First-principles data

With r2SCAN, we obtain for YWC2 in Pnma, #62 a magnetization M of 0.00 Bohr magnetons per atom.